Formula & System & Theory & Remark & Result \\
\hline
metathesis reaction Si(OCH3)4 + Si2H6 → SiH(OCH3)3 + CH3OSiH2SiH3 in the gas phase & - & ωB97X-D3(BJ) & - & activation entropy at 298 K and 1 bar (from separated reactants, singlet path) -189.1 J/(mol K); zero-point contribution to the activation enthalpy (from separated reactants, singlet path) 10.9 kJ/mol \\
the gas-phase addition WOF4 + HCl → W(OH)ClF4 & - & ωB97X-D3(BJ) & - & activation entropy at 298 K and 1 bar (from separated reactants, singlet path) -140.5 J/(mol K); zero-point contribution to the activation enthalpy (from separated reactants, singlet path) -0.2 kJ/mol \\
the gas-phase reaction MoOF4 + B(OH)(OSiH3)2 → MoO(OB(OSiH3)2)F3 + HF & second reactant: a molecular model of boron's hydroxyl; surface modeled: silica & ωB97X-D3(BJ) & - & activation entropy at 298 K and 1 bar (from separated reactants, singlet path) -164.8 J/(mol K); zero-point contribution to the activation enthalpy (from separated reactants, singlet path) -7.6 kJ/mol \\
gas-phase reaction Ru(C6H6) + Si(NH2)4 → RuH(NHSi(NH2)3)(C6H6) & second reactant: a molecular model of an amino group; surface modeled: silicon nitride & ωB97X-D3(BJ) (ωB97X-V for some structures) & another of the model's groups binds in the highest saddle, which may lie too low & activation entropy at 298 K and 1 bar (from separated reactants, singlet path) -180.6 J/(mol K); zero-point contribution to the activation enthalpy (from separated reactants, singlet path) -1.8 kJ/mol \\
gas-phase silylation reaction AlH(CH3)2 + SiH2Cl2 → Al(SiHCl2)(CH3)2 + H2 & - & ωB97X-D3(BJ) & - & activation entropy at 298 K and 1 bar (from separated reactants, singlet path) -165.9 J/(mol K); zero-point contribution to the activation enthalpy (from separated reactants, singlet path) 2.2 kJ/mol \\
gas-phase protolysis ScCp3 + HCOOH → Sc(HCOO)Cp2 + CpH & - & ωB97X-D3(BJ) & - & activation entropy at 298 K and 1 bar (from separated reactants, singlet path) -160.0 J/(mol K); zero-point contribution to the activation enthalpy (from separated reactants, singlet path) -10.9 kJ/mol \\
gas-phase ligand exchange Pt(CH3)2(cod) + SiH2Cl2 → Pt(CH3)(cod)Cl + SiH2ClCH3 & cod: 1,5-cyclooctadiene & ωB97X-D3(BJ) & - & activation entropy at 298 K and 1 bar (from separated reactants, singlet path) -197.5 J/(mol K); zero-point contribution to the activation enthalpy (from separated reactants, singlet path) 8.2 kJ/mol \\
formation of Ru(OH)ClF4 from RuOF4 and HCl via gas-phase addition & - & ωB97X-D3(BJ) & spin-contaminated & activation entropy at 298 K and 1 bar (from separated reactants, triplet path) -125.1 J/(mol K); zero-point contribution to the activation enthalpy (from separated reactants, triplet path) -5.3 kJ/mol \\